{"compound": "InGaZnO4 with an amorphous structure", "system": "O atom (bonded to 2 Ga and 1 Zn; 3.43 Å from the defect) at an O vacancy holding one H (charge +1; as H on metal; the missing O was bonded to 2 Ga and 1 Zn; nearest metals Ga at 1.9 Å, Zn at 2.4 Å, Ga at 2.9 Å, Ga at 3.0 Å and In at 3.5 Å)", "method": "r2SCAN", "remark": "not checked against measurements; a learned potential made the glass; without the cell's charged background, about 0.2 eV higher per unit of positive charge; with the core hole its sign may differ", "initial-state contribution to the O 1s binding energy shift from the average over O atoms in the defect-free film [eV]": 0.03, "initial-state ΔBE(O 1s) vs. the same atom without the defect [eV]": -0.01}